Calculations on Ga4Ge4Te3S (Pm) with hybrid DFT (HSE06) (remark: doubtful: it includes the strain energy of another functional's geometry) yield a formation energy referenced to the R-3m phases of GaGeTe and GaGeS of 7.425 meV/atom.